With BLYP, we obtain for YPd₂Si [P6₃/mmc, No. 194] (remark: doubtful: it includes the strain energy of another functional's geometry) a formation energy per atom of -0.78 eV/atom.

With PET-MAD-S 1.6 (machine-learned potential), we obtain for SrMgAl3Si [P3m1] a formation energy per atom of -0.16 eV/atom.

With DFT-r2SCAN, we obtain for Be₂HgZn₃S₆ [C2, No. 5] a formation energy per atom of -0.91 eV/atom.

With PET-OMAD-S (machine-learned potential), we obtain for Sc₄TiN₅ [I4/mmm, No. 139] a formation energy per atom of -2.07 eV/atom.

Calculations on Pd₂Sn [P-62m, No. 189] with PET-OMAD-S (machine-learned potential) yield a formation energy per atom of -0.57 eV/atom.

Calculations on CaY₂Cu₆ [P6/mmm, No. 191] with DFT-r2SCAN yield a formation energy per atom of -0.18 eV/atom.

With DFT-PBEsol, we obtain for LaY₃S₆ [P2₁/m, No. 11] a formation energy per atom of -2.19 eV/atom.

Calculations on V₂Al₃ [C2/m, No. 12] with optPBE-vdW yield a formation energy per atom of -0.23 eV/atom.

With MACE-MPA-0 (machine-learned potential), we obtain for LaAgOSe [P4/nmm, No. 129] a formation energy per atom of -2.09 eV/atom.

With DFT-HSE06, we obtain for Sc4SbS4 [C2/m] a formation energy per atom of -1.88 eV/atom.

Calculations on Mg₂Cd₂HgSeTe₄ [Cm, No. 8] with MS1 yield a formation energy per atom of -0.63 eV/atom.

With MACE-MPA-0+D3(BJ) (machine-learned potential), we obtain for Sb6Se6TeS2 [Cm] a formation energy per atom of -0.29 eV/atom.

With DFT-PBEsol, we obtain for TlCdBr₃ [Pnma, No. 62] a formation energy per atom of -0.97 eV/atom.

With LAK, we obtain for Ge₃Si [P2₁/m, No. 11] (remark: doubtful: it includes the strain energy of another functional's geometry) a formation energy per atom of 0.05 eV/atom.

With DFT-PBEsol, we obtain for HfTi₅Nb₂N₈ [I4/mmm, No. 139] a formation energy per atom of -1.72 eV/atom.

Calculations on CaZn₄Si₃ [P4/mmm, No. 123] with PET-OMAD-S (machine-learned potential) yield a formation energy per atom of -0.18 eV/atom.